First-principles data

crystal; space group; system; method; result
InBO2; R3c; carriers: holes; hybrid DFT (HSE06); "smallest principal hole effective mass (HSE06) 0.27 m0; m_h* in the heaviest direction (HSE06) 0.61 m0; assured m*_DOS,h (HSE06) 0.70 m0; valence-band N_v*K* at the HSE06 level 2.1; assured hole complexity factor calculated with the HSE06 hybrid functional 2.1; minimum vertical separation between the two highest valence bands near the VBM (HSE06) 0.99 eV"
VSc3O; P4/mmm; -; DFT (r2SCAN); "max. atomic moment 2.99 μB; μ_0M_s 0.00 T; absolute spin polarisation at the Fermi level 0.00 %; energy of the lowest non-ferromagnetic order relative to the ferromagnetic state -189 meV per magnetic atom"